DFT results

According to DFT-HSE06, HfTi3Si2C6 in P3m1 has a calculated smallest direct gap of 1.551 eV.

At the DFT-PBEsol level, NaAgCdSiO4 in I-4 shows a volume of 14 Å³/atom.

According to DFT-PBEsol, francium potassium bromide (FrKBr2) in R-3m has an elastic constant C13 of 11.11 GPa, an elastic constant C33 of 19.88 GPa, an elastic constant C44 of 10.65 GPa, a Poisson's ratio (Hill average) of 0.294, a longitudinal speed of sound in a polycrystal of 2.281 km/s and a transverse speed of sound in a polycrystal of 1.232 km/s.

According to DFT-r2SCAN, hafnium niobium tantalum germanide (HfNbTa2Ge2) in Cmcm has a mean distance from Nb to its 5 nearest neighbours of 2.752 Å.

According to MACE-MPA-0+D3(BJ) (machine-learned potential), In3Ga5P2As6 in R3m (-0.8% (0001) biaxial strain) has a lowest optical phonon at the zone centre (negative if imaginary) of 23.89 cm⁻¹.

According to MACE-MPA-0 (machine-learned potential), MnCoPtNi in Pmmm (+1.5% biaxial strain in the (001) plane, other dimensions held) (remark: without LO-TO splitting) has a highest zone-center phonon frequency of 234 cm-1.

At the AM05 level, MgZn4SeTe4 in R3m shows a hole mass (harmonic mean over directions) of 0.226 m_e.

According to HISS, MgGeP2 in I-42d (uniaxial strain ∥ [001]: +1.6%) has a calculated smallest direct gap of 2.501 eV. In the lab, unstrained MgGeP2 (sphalerite, F-43m) shows a band gap of 2.0 eV.

At the DFT-HSE06 level, intermetallic Ti2ZnSn in P4/mmm shows a formation energy of -0.2 eV/atom.

According to DFT (LDA), Rh2AgIn3 in P4/mmm has a density of states within about 0.2 eV of the Fermi level of 0.440 states/eV per atom.

According to DFT-HSE06, intermetallic ZrFe4Au in F-43m (-1.5% equibiaxial strain in (001), other strain components zero) has a density of states within about 0.2 eV of the Fermi level of 0.506 states/eV per atom, a spin polarisation near the Fermi level of -8.63 %, a largest spin moment on one atom of 2.974 μB, an energy relative to the unstrained cell of 6.663 meV/atom and a mean in-plane stress, positive in tension of -5.147 GPa.

According to HSE06+BSE, MgY2F8 in C2/m (+3% uniaxial strain along [010], other dimensions held) has a binding energy of the lowest direct exciton of 2.269 eV, an energy of the lowest bright exciton of 7.537 eV and a refractive index at 589 nm with excitons of 1.580.